DFT results

| compound | functional | remark | Mo d-band center relative to E$_{F}$, topmost layer [eV] |
|---|---|---|---|
| coherently strained 2 ML Mo overlayer on Ru(0001) | r2SCAN+rVV10 | the added element's arrangement is assumed | -0.12 |